Computed values

MACE-MPA-0 (machine-learned potential) predicts that Co5Ni2Ge4 (P3m1, trigonal) (remark: without LO-TO splitting) has a top zone-centre optical mode of 296 cm^-1.